| crystal | space group | theory | result |
|---|---|---|---|
| Mg2CuAu4 | I4/mmm | PET-OMat-S (machine-learned potential) | elastic constant C44 40.12 GPa; Voigt-Reuss-Hill Poisson ratio ν_VRH 0.376; polycrystalline longitudinal elastic wave velocity vl 3.300 km s⁻¹; S-wave velocity of the polycrystalline material 1.472 km s⁻¹; θD from the mean sound velocity 187.8 K |
| YScPd2Ga2 | P-3m1 | PET-OMAD-S (machine-learned potential) | elastic constant C44 26.04 GPa; Voigt-Reuss-Hill Poisson ratio ν_VRH 0.345; polycrystalline longitudinal elastic wave velocity vl 4.392 km s⁻¹; S-wave velocity of the polycrystalline material 2.134 km s⁻¹; θD from the mean sound velocity 271.7 K |
| In4AlP4As | I-4m2 | PET-OMAD-S (machine-learned potential) | elastic constant C44 40.20 GPa; Voigt-Reuss-Hill Poisson ratio ν_VRH 0.299; Vickers hardness HV from an empirical formula 4.610 GPa; polycrystalline longitudinal elastic wave velocity vl 4.817 km s⁻¹; S-wave velocity of the polycrystalline material 2.582 km s⁻¹; θD from the mean sound velocity 294.2 K |
| Zn2Ag2Al | I4/mmm, no. 139 | PET-MAD-S 1.6 (machine-learned potential) | elastic constant C44 11.73 GPa; Voigt-Reuss-Hill Poisson ratio ν_VRH 0.386; polycrystalline longitudinal elastic wave velocity vl 3.858 km s⁻¹; S-wave velocity of the polycrystalline material 1.665 km s⁻¹; θD from the mean sound velocity 223.1 K |